DFT results

Mo(CO)3 on Si-terminated hexagonal MoSi2(10-11) by optB88-vdW//rev-vdW-DF2 (remark: the same calculation in rev-vdW-DF2 missed its lab check) => reaction energy to form it from solid molybdenum and gaseous CH4, H2O and H2 3.60 eV
F_i in a-In-Ga-O (In:Ga = 3:1), fluoride site in the -1 state, F bound to 3 In (2.09, 2.34, 2.37 Å), EF at the CB edge, vs. ½F2 by r2SCAN meta-GGA (remark: a learned potential made the glass; not checked against measurements; one site in one model; includes a lasting rearrangement of the glass) => defect formation energy, q = -1 -2.98 eV